Crystal, Symmetry, Case, Method, Energy in PBEsol above the lower structure in its try's report [meV per atom]
WB, Pnma, compare: structure, PBEsol against the same structure, 32
CaMg2Bi2, P6_3/mmc, compare: structure, PBEsol against the same structure, 50
cubic TaN, -, compare: structure, PBEsol against the same structure, 302
BaIr2P2, I4/mmm, compare: structure, PBEsol against the same structure, 22
CsCl-type AgBr, Pm-3m, compare: structure, PBEsol against the same structure, 180
NiIrZn2, Fm-3m, compare: structure, PBEsol against the same structure, 15